* reaction Mo(CH2CHCH2)Cp(CO)2* + O* → Mo(CH2CHCH2)Cp(CO)* + CO2* on Mo(110) precovered with 4.6 O per nm², 1.75 nm² cell: rev-vdW-DF2 (remark: this method missed its lab check on clean surfaces' barriers; the barrier may be too high, as the path starts above the reactants' lowest state) activation barrier from the separately adsorbed reactants 2.59 eV
* hydroxylated m-HfO2(-111) surface (OH coverage: 2.3 nm⁻² terminal, 2.3 nm⁻² bridging), band of the Al-O stretch of O bonded to Al and two Hf (mixed with the skeletal bend at Hf bonded to C and six O; one mode per cell) at the reacting site after the step O-H* + AlMe3 → O-AlMe2* + CH4, 1.3 nm² cell: DFT (PBEsol) (remark: the product may have lower forms) mean length of the stretching bonds 1.778 Å
* RuAl (Pm-3m), Pt randomly substituted for Ru, 2.8 per 100 lattice sites, or 6% of the Ru sites, atoms at rest, averaged over directions: PBEsol + Kubo-Greenwood residual resistivity 4.1 μΩ cm, residual resistivity per defect concentration 1.4 μΩ cm per % of sites
* NH2-terminated α-cristobalite SiO2(101) at 4.9 NH2 nm⁻², etch step (*O)SiF3 + HF(g) → *OH + SiF4(g) (HF breaking the last Si-O back bond; once the site has reacted with 2 HF), 1.63 nm² cell: transition-state theory on HSE06-D3(BJ)//r2SCAN+rVV10 with a ωB97M-V cluster correction (remark: r2SCAN+rVV10 missed its lab check on barriers; the surface is metastable, as it has a lower form) log10 of the rate of crossing the barrier in s⁻¹ (from the gas at 1 Torr, per free site, 250 °C) -3.0, log10 of the rate of crossing the barrier in s⁻¹ (from the gas at 1 Torr, per free site, 600 °C) -1.0, log10 of the rate constant of crossing the barrier in s⁻¹ (from the adsorbed state, 25 °C) -8.8, log10 of the rate constant of crossing the barrier in s⁻¹ (from the adsorbed state, 250 °C) 0.3, log10 of the rate constant of crossing the barrier in s⁻¹ (from the adsorbed state, 600 °C) 5.2
* 4H-SiC, defect pair of P replacing Si and vanadium replacing Si, 4H polytype, charge 0, C1 symmetry, local vibrational mode: the only one, mostly of atoms other than the defect's P, in a phonon gap: RPBE at r2SCAN's lattice (remark: its lab check passed, but had no case like this) harmonic wavenumber 661 cm-1
* fluorinated wurtzite ZnO(10-10), with 11.9 F per nm², O atom (bonded to H and C, and to Zn of the surface; donating an H bond to F) of intact adsorbed iPrOH, coverage 0.75 per nm²: HSE06 ΔSCF on r2SCAN+rVV10 geometries (remark: not checked against measurements; the surface is metastable, as it has a lower form; a bond of the surface opens) core-level O 1s binding-energy shift (relative to O bonded to H and C in gaseous iPrOH) 1.35 eV
* amorphous In-Ga-O with In:Ga = 3:1, O atom (bonded to 2 In and 1 Ga at 1.82 to 2.17 Å) (the higher in coupling of 2 such), defect-free, quenched sample 6: HSE06 on r2SCAN geometries (remark: such values missed their lab check; a learned potential made the glass) quadrupole coupling C_Q of ¹⁷O 6.49 MHz
* ordered Hf0.5Zr0.5O2 (Pc), defect pair of N replacing O and Sr replacing Hf (N_O–Sr_Hf), polar orthorhombic phase, Hf and Zr in alternate (001) planes, charge +1, at a 3-fold site of O, C1 symmetry: RPBE at r2SCAN's lattice mean distance from N to 2 O neighbours (for the defect's N) 1.475 Å
* the reaction CH3CH2OH* → CH2CH2OH* + H* on Ir(111) precovered with 1.9 (MeCp) per nm², 1.61 nm² cell: harmonic transition-state theory on r2SCAN+rVV10//rev-vdW-DF2 (remark: the same calculation in rev-vdW-DF2 missed its lab check on clean surfaces' barriers) log10 of the forward rate constant in s⁻¹ (200 °C) 5.1, log10 of the forward rate constant in s⁻¹ (300 °C) 6.3, log10 of the forward rate constant in s⁻¹ (400 °C) 7.1, log10 of the backward rate constant in s⁻¹ (300 °C, per site at unit coverages) 4.7
* bare m-ZrO2(-111), band of the antisymmetric C-H stretch of CH3 bonded to Si (6 modes per cell) at the reacting site after the step SiMe3(NMe2) → SiMe3* + NMe2*, 1.3 nm² cell: DFT (PBEsol) (remark: such values missed their lab check in r2SCAN+rVV10; the product may have lower forms) harmonic wavenumber (intensity-weighted mean) 3030 cm-1
* MgO (Fm-3m), Na on Mg's site next to interstitial H, charge 0: r2SCAN meta-GGA (remark: such values missed their lab check, which had only other elements; the frozen core may make Mg's shifts 10 to 20% too large) initial-state Mg 2p binding-energy shift from the perfect crystal (mean over 2 atoms 2.6 Å from the defect's centre) 0.33 eV, initial-state Mg 2p binding-energy shift from the perfect crystal (one atom 2.7 Å from the defect's centre) -0.06 eV, initial-state Mg 2p binding-energy shift from the perfect crystal (mean over 2 atoms 2.8 Å from the defect's centre) 0.21 eV, initial-state Mg 2p binding-energy shift from the perfect crystal (mean over 2 atoms 3.6 Å from the defect's centre, the lower in value of 2 sorts there) -0.03 eV, initial-state Mg 2p binding-energy shift from the perfect crystal (one atom 3.6 Å from the defect's centre, the higher in value of 2 sorts there) 0.27 eV, initial-state Mg 2p binding-energy shift from the perfect crystal (one atom 4.9 Å from the defect's centre) -0.32 eV
* Si_Hf defect near the interface between amorphous HfO2 and the amorphous SiO2 beneath it, 0.3 Å into the amorphous HfO2 from interface 2, at a site bonded to 7 O: HSE06 hybrid DFT (remark: one site in one model; not converged with the cell's size; this method missed its lab check) effective correlation energy U (charge 0) 4.76 eV, effective correlation energy U (charge -1) -0.72 eV
* gaseous TaCl2Br, name: bromodichlorotantalum: G0W0@ωB97X-D3(BJ)//ωB97X-D3(BJ) (remark: not checked against measurements; a ground state's spin is unsure) binding energy of occupied level 7 (counted from the highest, with levels of like energy grouped) 13.0 eV, binding energy of occupied level 8 (counted from the highest, with levels of like energy grouped) 13.6 eV, binding energy of occupied level 9 (counted from the highest, with levels of like energy grouped) 14.5 eV, binding energy of occupied level 10 (counted from the highest, with levels of like energy grouped) 23.7 eV, binding energy of occupied level 11 (counted from the highest, with levels of like energy grouped) 25.2 eV
* unsupported (101) thin film of I41/amd anatase TiO2 with a thickness of 6 metal-atom layers, 2×1 cell, bare, doped with 1 N for O and 1 F for O per 39 Å² cell, dopants in the outermost cation layer: r2SCAN+rVV10 (remark: not checked against measurements) mean change on doping in the bond vectors of cation layer 1 (counted from the face near the dopants) 0.10 Å, mean change on doping in the bond vectors of cation layer 2 (counted from the face near the dopants) 0.06 Å, mean change on doping in the bond vectors of cation layer 3 (counted from the face near the dopants) 0.03 Å, mean change on doping in the bond vectors of cation layer 4 (counted from the face near the dopants) 0.01 Å, mean change on doping in the bond vectors of cation layer 5 (counted from the face near the dopants) 0.01 Å, mean change on doping in the bond vectors of cation layer 6 (counted from the face near the dopants) 0.00 Å
* amorphous In-Ga-Zn-O (In:Ga:Zn = 1:2:1), hydroxyl's O at interstitial H (charge +1): HSE06 ΔSCF on r2SCAN geometries (remark: a learned potential made the glass; without the cell's charged background, about 0.2 eV higher per unit of positive charge; some sites include a lasting rearrangement of the glass) core-level O 1s binding-energy shift (relative to its element's mean in the defect-free film, mean over the 5 sites where it's bonded to 1 In and 1 Ga) 1.44 eV, core-level O 1s binding-energy shift (relative to its element's mean in the defect-free film, mean over the 3 sites where it's bonded to 1 In, 1 Ga and 1 Zn) 1.71 eV
* Y2O3 glass, one Ar atom, at one cell's bottleneck, centred 1.89 Å from the nearest atom of the undisturbed glass, closest contact Ar to O 2.43 Å: rev-vdW-DF2 on r2SCAN+rVV10 geometries (remark: not checked against measurements; a learned potential made the glass; bonds of the glass change; the gas only turns or shifts at the saddle; the barrier is only a lower bound for its path; a lower path may be missing) barrier to permeation (highest point of the easiest path through the glass, relative to the free gas) 4.02 eV, barrier to diffusion (highest point of the easiest path through the glass, relative to the lowest site) 2.83 eV
* solid Mo(C13H28N3)(NtBu)2Cl (C13H28N3 has SMILES CC(C)N=C([N-]C(C)C)N(C(C)C)C(C)C), molecular crystal, space group P-1, 2 formula units per primitive cell, hypothetical packing copied from the W analogue: r2SCAN+rVV10//rev-vdW-DF2 (remark: the same calculation in rev-vdW-DF2 missed its lab check on differences between like compounds) static sublimation energy (no vibrations) 142.1 kJ/mol, sublimation enthalpy at 298 K (estimated as the static energy minus 2RT) 137.1 kJ/mol
* amorphous In-Ga-Zn-O (In:Ga:Zn = 2:1:2), Zn atom (bonded to 3 O; to 4 O without the defect; 1.68 Å from the defect) at an O vacancy with one H 3.5 Å away (charge -1; as H on metal; the missing O was bonded to 1 In, 1 Ga and 1 Zn; the metals nearest to the vacant site are Zn at 1.7 Å, In at 1.9 Å, In at 2.4 Å, Zn at 3.3 Å and In at 3.4 Å): r2SCAN meta-GGA (remark: such values missed their lab check; a learned potential made the glass; it may ionize in a larger cell; metals trap two of the electrons, and in HSE06 such forms are almost never as stable as charge +1) quadrupole coupling C_Q of ⁶⁷Zn -21.1 MHz, field-gradient asymmetry η 0.25
* dissociation step RhH(PF3)4(ad) → RhH(PF3)3(ad) + PF3(ad) on Rh(111) precovered with 1.9 × 10¹⁴ PF3/cm², 1.57 nm² cell: harmonic transition-state theory on rev-vdW-DF2 (remark: this method missed its lab check on clean surfaces' barriers; may be too fast, as any rise to the separated fragments isn't counted) log10 of the forward rate constant in s⁻¹ (200 °C) 12.1, log10 of the forward rate constant in s⁻¹ (300 °C) 12.2, log10 of the forward rate constant in s⁻¹ (400 °C) 12.2, log10 of the reaction probability per collision from the gas (300 °C, if the layer doesn't block it) 0.0
* gas-phase adduct of PtF6 with HI preceding protonolysis to PtF5I and HF, triplet: r2SCAN-D4//ωB97X-D3(BJ) (remark: not checked against measurements; strong spin-orbit coupling is left out) enthalpy at 298 K relative to the separated reactants -70.4 kJ/mol
* cubic AlAs, interstitial H atom (H_i), net spin 0 μB at charge +1 and 1 μB at charge 0: r2SCAN meta-GGA (remark: a lower electronic state was found; one charge is never the lowest (negative U); one vibration describes it poorly; from an extrapolated curve; such barriers missed their lab check, and real ones can be far lower) classical capture barrier from the configuration-coordinate curves (electron capture at charge +1) 0.11 eV, Marcus capture barrier (electron capture at charge +1) 0.11 eV, Marcus capture barrier (hole capture at charge 0) 0.00 eV
* Ta at the Ir(111)‖3C-SiC(111) coincidence interface, SiC being Si-terminated, substituting on the most open Ir site, one solute atom per 0.77 nm², matched at 4:3 surface cells, rotated by 30°, SiC strained by 1.9% and 1.9%: r2SCAN meta-GGA (remark: not checked against measurements; an idealized interface, with no sites tried inside the SiC) segregation energy from a substitutional site in bulk Ir (negative if bound) -0.18 eV
* bixbyite In2O3(111) fluorinated to 10.1 F nm⁻², etch step *InF3 + *O + HF(g) + HF(g) → *InF3-F + *O-H + HF(g) (HF splitting its H-F bond over InF3 and O, with a second HF as the proton's relay), at a site with one In that starts bonded to O at 2.09, O at 2.17, O at 2.29, F at 2.11, F at 2.16 and F at 2.24 Å, 1.78 nm² cell: HSE06-D3(BJ)//r2SCAN+rVV10 (remark: not checked against measurements; the surface has many forms, and lower ones may exist) co-adsorption energy of both molecules before reaction (negative if bound) -1.25 eV
* orthorhombic (Pca2_1) ZrO2(001) ferroelectric capacitor with Ti-terminated TiN(111) electrodes at zero bias, 8 cation planes thick, rock-salt TiN strained to fit the film, abrupt single-domain model, polarization counted from cubic fluorite, with 1 O added for each outermost cation at its top interface, at the top electrode: spin-polarized r2SCAN+rVV10 on geometries relaxed without spin (remark: the same calculation in r2SCAN+rVV10 missed its lab check; includes any change in the interface's bonding) change in the electron barrier on polarization switching (pointing away from the electrode minus toward it) 0.14 eV
* Co(CO)4* on CoSi2(111) (Si-terminated) with 8.1 H per nm² pre-adsorbed, 1.12 nm² cell: rev-vdW-DF2 (remark: this method missed its lab check on clean surfaces; the layer has a lower arrangement that the search missed) adsorption energy (negative if bound) -1.91 eV, change in adsorption energy from the clean surface (positive if weaker) -0.02 eV
* amorphous HfO2 on amorphous In2O3, added N atom (bonded to 3 Hf at 2.12 to 2.24 Å and 1 In at 2.20 Å; at the interface) at an O vacancy with added N (charge -1; at the interface) in a stack: HSE06 ΔSCF (remark: atoms' shifts narrowly missed their lab check; one small model of the interface) core-level N 1s binding energy (from the valence band maximum of amorphous In2O3, calibrated to one measured line) 392.64 eV
* wurtzite GaN (P6_3mc), defect pair of B replacing Ga and B replacing Ga (B_Ga–B_Ga), charge +1, C1 symmetry, local vibrational mode: the 3rd highest of 13 found about its light atoms, mostly of atoms other than the defect's B and B: PBEsol at r2SCAN's lattice (remark: further local modes may be missing) harmonic wavenumber 799 cm-1
* CoSi (P2_13), P at a vacancy trap on the Co sublattice: r2SCAN+rVV10 on rescaled r2SCAN geometries (remark: not checked against measurements) log10 of the vacancies per host atom needed to trap half of the P (100 °C) -47.2, log10 of the vacancies per host atom needed to trap half of the P (400 °C) -26.1, log10 of the vacancies per host atom needed to trap half of the P (800 °C) -16.4
* Zr substituting for Ni in amorphous Ni50Zr50, mean over sites: PBEsol on r2SCAN geometries (remark: not checked against measurements; a learned potential made the glass; only 2 sites gave a value) substitution energy (against bulk Zr and bulk Ni) 1.71 eV
* bare NiAl(110), ordered monolayer of the phosphonic acid C4H11O3P (R-PO(OH)2 → RPO3H* + ½ H2, R = butyl): rev-vdW-DF2 (remark: not checked against measurements; a small difference, which magnifies errors) reaction energy per added molecule (on going from 3.46 to 4.33 per nm², negative if favourable) -2.9 eV
* clean diamond(100)-(2×1) surface with symmetric dimers, surface C atom (bonded to 3 C, and to Al of the adsorbate; 0.1 Å above the adsorbate-free surface's top heavy atom) beside reacted AlMe2Cl (split into CH2AlCl (on C), CH3 (on C) and H (on C)), coverage 0.99 per nm²: r2SCAN ΔSCF on r2SCAN+rVV10 geometries (remark: its lab check passed, but had no case like this; other products may be lower) core-level C 1s binding energy (from the vacuum level of the adsorbate-free surface, calibrated to one measured line) 289.50 eV, core-level C 1s binding-energy shift (relative to the substrate's own line) -1.45 eV, initial-state part of the C 1s shift (relative to the substrate's own line) -1.26 eV, final-state (screening) part of the C 1s shift (relative to the substrate's own line) -0.19 eV
* zinc blende AlN co-doped with 25% Zn and 25% Ge on the cation sites, stress-free, one quasi-random Al24Zn12Ge12N48 cell: DFT-LDA (remark: the same calculation in HSE06 missed its lab check) calculated band gap (counting any defect levels) 1.6 eV